Calculated properties

r2SCAN-L predicts that Au substituting for Pt (site 1 of 2) in D024 TiPt3 (space group P63/mmc) (8.33% Au) has a near-Fermi-level density of states (DOS, window half-width ≈ 0.4 eV) of 0.627 states/eV per atom.
r2SCAN predicts that Zn_Ga (site 1 of 4) in monoclinic La2AgGa10 (space group No. 12) (1/40 substitution) has a near-Fermi-level density of states (DOS, window half-width ≈ 0.4 eV) of 0.267 states/eV per atom.
r2SCAN+D3(BJ) predicts that Vac_Ti^{0} (site 1 of 2) in trigonal ordered Zr0.2Ti0.8Se2 (space group No. 164) (45-site supercell) has a near-Fermi-level density of states (DOS, window half-width ≈ 0.4 eV) of 0.374 states/eV per atom.
WC predicts that Sr substituting for Nb in Nb3Ir (space group Pm-3n) (1 in 24) has a near-Fermi-level density of states (DOS, window half-width ≈ 0.4 eV) of 0.768 states/eV per atom.